HSE06 gives RbPtO₆Cl (space group P312) a calculated direct gap Eg,dir of 3.427 eV. HSE12 gives As₂Se₃ (space group C2/m) a calculated direct gap Eg,dir of 1.295 eV. In experiments on As2Se3 (phase not stated), the smallest direct gap is 2.2 eV (single crystal, optical absorption and photoconduction). LDA gives Sr₂SnO₂SeS (space group Cm) (-0.5% biaxial strain in the (100) plane) a calculated direct gap Eg,dir of 1.946 eV. HISS gives ordered GaP₀.₇₅As₀.₂₅ (space group P3m1) (+1% biaxial strain in the (11-20) plane) a calculated direct gap Eg,dir of 2.118 eV.